[PBEsol] Li3InAl2S6 (space group I-4): hole mass (harmonic mean over directions) = 0.772 m_e, shear modulus (Hill average) = 19.41 GPa, Young's modulus (Hill average) = 50.86 GPa, elastic constant C11 = 61.02 GPa, elastic constant C12 = 30.87 GPa
[AM05] SnRuGe (space group F-43m) (remark: without LO-TO splitting): highest zone-center phonon = 174 cm-1